compound, symmetry, case, theory, result
PbS₃, "P2₁/m, no. 11", n-type conduction, HSE06 with spin–orbit coupling, thermopower S with 1e+18 carriers/cm³ at room temperature -394 uV/K; thermopower S with 1e+19 carriers/cm³ at room temperature -207 uV/K; thermopower S with 1e+20 carriers/cm³ at room temperature -80 uV/K; thermopower S with 1e+21 carriers/cm³ at room temperature -17 uV/K
Cd2ZnTe2Se, Cmc21, at 300 K, r2SCAN+rVV10, median mean free path of heat-carrying phonons 150 nm; median group speed of heat-conducting phonon modes 1.6 km/s; median lifetime of heat-carrying phonons 80 ps